Formula, Space group, Case, Method, Remark, Result
WCl₆ on silicon-terminated tetragonal WSi₂(112) with a pre-existing CH₃ coverage of 4.8 per nm², -, 1.24 nm² surface supercell, r2SCAN+rVV10//rev-vdW-DF2, "the same calculation in rev-vdW-DF2 missed its lab check on clean surfaces; includes a transfer of charge that depends on the cell, and is probably overstated", adsorbate binding energy (negative = attractive) -1.05 eV
Mn single atom + 2 V_Se2 (adjacent columns) in free-standing 1H-MoSe₂ monolayer, -, -, RPBE on r2SCAN+rVV10 geometries, not checked against measurements; the path didn't fully converge; a trap on the path costs more to leave; assumes that the spin changes freely; leaving the opening costs more, "permeation barrier across the sheet, referenced to the landing site 0.36 eV"
trinickel silicide (Ni₃Si), #221, "yttrium dopant on a nickel site (YNi), Δμ_i ≤ 0 and vacancy E_f ≥ 0 as the only bounds on the rich limits, no limits from other compounds", RPBE on r2SCAN geometries, not checked against measurements, heat of solution of bulk yttrium at the Ni-rich limit 1.96 eV; heat of solution of bulk yttrium at the Si-rich limit 1.39 eV
TiN(001)/a-SiO₂/TiN(001) MIM structure with 1.7 added oxygen atoms per nm², -, Ti atom (bonded to 5 N at 2.02 to 2.14 Å and 1 H at 2.08 Å; bonded to the added H; in the electrode's outer plane) at H on O's site (2.0 Å into the amorphous SiO2 from the electrode's outer plane) in a stack, r2SCAN ΔSCF, atoms' shifts narrowly missed their lab check; one small model of the interface, Ti 2p core-level shift relative to the same atom in the defect-free structure 0.07 eV
α-cristobalite SiO₂(101) surface with 4.9 single silanol groups per nm², -, "band of the O-H stretch of weakly hydrogen-bonded OH bonded to Hf and Si (one mode per cell) at the reacting site after the step In-O-H* + HfCl4 → In-O-HfCl3* + HCl (earlier: InMe3 binds at O-H and loses Me as CH4, then H2O replaces the grafted group's Me with OH, releasing CH4 (twice)), 1.6 nm² supercell", r2SCAN+rVV10, such values missed their lab check in r2SCAN+rVV10; the product may have lower forms; rough for a hydrogen-bonded group, anharmonicity-corrected wavenumber (Morse model) 3292 cm^-1
boron nitride (BN), #216, "struck B lattice atom, 4 N nearest neighbours, 184-atom supercell at 0 K, initial velocity ~3° from [111] and 3° from the vector to one of those neighbours, aimed to miss the N atom 1.6 Å ahead by 0.1 Å", r2SCAN molecular dynamics, -, maximum kinetic energy of any atom other than the PKA at a recoil energy of 11.9 eV 5.8 eV; maximum kinetic energy of any atom other than the PKA at a recoil energy of 17.2 eV 9.6 eV; maximum kinetic energy of any atom other than the PKA at a recoil energy of 24.8 eV 15.5 eV; maximum kinetic energy of any atom other than the PKA at a recoil energy of 29.7 eV 19.3 eV; maximum kinetic energy of any atom other than the PKA at a recoil energy of 35.7 eV 24.4 eV; maximum kinetic energy of any atom other than the PKA at a recoil energy of 39.1 eV 27.3 eV
amorphous In-Ga oxide (In:Ga = 2:1), -, "In atom (bonded to 5 O; to 6 O without the defect; 2.58 Å from the defect) at an O vacancy holding one H (charge +1; as H on metal; the missing O was bonded to 2 In and 1 Ga; nearest metals Ga at 1.9 Å, In at 2.3 Å, In at 2.6 Å, In at 3.2 Å and In at 3.4 Å)", r²SCAN, "not checked against measurements; a learned potential made the glass; without the cell's charged background, about 0.2 eV higher per unit of positive charge; with the core hole its sign may differ", "In 1s XPS binding energy shift (initial-state approximation) referenced to the mean of all In sites in the defect-free film 0.33 eV; In 1s binding energy shift in the initial-state approximation, relative to the same atom without the defect 0.26 eV"
hydroxylated α-Al₂O₃(0001) surface with 5.1 nm⁻² terminal and 5.1 nm⁻² bridging OH, -, "reaction O-H* + Si2Cl6 → O-Si(SiCl3)Cl2* + HCl (first ligand exchange; SiCl3 = trichlorosilyl), 1.37 nm² surface cell", r2SCAN+rVV10, so low a frequency is only rough, lower bound on the imaginary barrier frequency ω‡ 87 cm^-1
interstitial H near the Ge(001)/Al₂O₃ interface, -, "1.8 Å into the amorphous Al2O3 from interface 1, the upper (001) face of Ge against Al2O3, bonded to 1 O at charge +1, bonded to 1 O at charge -1", TASK, "one site in one model; the H stays a proton, with its electrons on the stack's own atoms; the same calculation in HSE06 missed its lab check", "ε(+1/-1) − E_VBM, Ge 0.39 eV"
tantalum hemicarbide (Ta₂C), #164, magnesium dopant on a tantalum site (MgTa), RPBE on r2SCAN geometries, not checked against measurements, "Mg impurity formation energy, referenced to bulk Mg and bulk Ta 2.33 eV"
gaseous CHF2CF2CH2F, -, "name: 1,1,2,2,3-pentafluoropropane", binary-encounter-Bethe (BEB) theory on G0W0 levels//ωB97X-D3(BJ), not checked against measurements, electron-impact total ionization cross section (TICS) at 15 eV 0.139 Å²; electron-impact total ionization cross section (TICS) at 20 eV 1.44 Å²; electron-impact total ionization cross section (TICS) at 30 eV 4.97 Å²; electron-impact total ionization cross section (TICS) at 50 eV 9.01 Å²; electron-impact total ionization cross section (TICS) at 70 eV 10.7 Å²; electron-impact total ionization cross section (TICS) at 100 eV 11.5 Å²
polar orthorhombic hafnium oxide, #29, "titanium dopant on a hafnium site complexed with a vacant oxygen site (TiHf–VO), charge +1, spin 1/2, on the O site with 4 Hf at a mean 2.18 Å, about C1 symmetry, nucleus: Hf with 7 O at 2.09 to 2.24 Å, 3.69 Å from the atom with the most spin", r2SCAN on HSE06 geometries, the electron may be partly the host's own, net spin within the atom's Voronoi cell 0.004 electrons
inward hopping of H at the Rh (100) facet, -, "10.4 H atoms per nm² adsorbed (6 per cell), weakest-bound atom only, from the most stable surface site to the most stable site no deeper than 2.15 Å, remaining H left on the surface, over-the-barrier only", RPBE + harmonic transition-state theory on rescaled rev-vdW-DF2 geometries and vibrations, not checked against measurements; the saddle leads to a state with another adatom moved, log10 of the rate coefficient in 1/s at 200 °C 2.4; log10 of the rate coefficient in 1/s at 300 °C 4.2; log10 of the rate coefficient in 1/s at 400 °C 5.5
"indium zinc oxide (amorphous, 1 In per 3 Zn)", -, "O atom (bonded to 1 In and 3 Zn; 3.12 Å from the defect) at interstitial H (charge +1; as a hydroxyl; nearest metals Zn at 2.2 Å, Zn at 2.5 Å, In at 2.7 Å, In at 2.8 Å and Zn at 2.8 Å)", LAK on r2SCAN geometries, such values missed their lab check; a learned potential made the glass, C_Q (e²qQ/h) of ¹⁷O 3.32 MHz
gaseous W(CO)4(PMe3), -, name: tetracarbonyl(trimethylphosphine)tungsten, binary-encounter-Bethe (BEB) theory on Hartree-Fock orbitals with an ωB97M-V threshold, not checked against measurements, maximum total electron-impact ionization cross section 28.2 Å²; energy of the electron-impact ionisation cross-section maximum 79 eV
dinickel silicide (Ni₂Si), #62, "V_Si–B complex, B coordinated by 9 Ni", r²SCAN, -, Bader charge on B -0.16 e; boron atomic volume V from Bader partitioning 8.1 Å3